First-principles data

crystal	system	theory	mean Al-N bond length between added atoms and the substrate [Å]	mean Cu-N bond length between added atoms and the substrate [Å]
Al-terminated θ-CuAl2(110) with 8.0 N atoms per nm², deposited at random and annealed	mean of 2 samples, cut with its top layer 1.35 Å above the next (Al) layer, termination variant 1, 163 Å² surface cell	r2SCAN	1.89	2.20